First-principles data

tetragonal Ba3 Cl2 O5 Sc2 (No. 139) by r²SCAN => density 4.96 g/cc, ΔE vs. competing phases -16 meV/atom, cohesive energy per atom 5.95 eV/atom
trigonal Br2 Cl2 Os1 (No. 162) by r²SCAN => density 4.80 g/cc, ΔE vs. competing phases 47 meV/atom, cohesive energy per atom 3.06 eV/atom
triclinic Cl2 H1 Lu1 O1 (No. 2) by r²SCAN+D4 => mean atomic volume 20.4 Å³/atom
tetragonal C1 Cs1 O1 (No. 139) by r²SCAN => density 4.14 g/cc, ΔE vs. competing phases 338 meV/atom, cohesive energy per atom 4.65 eV/atom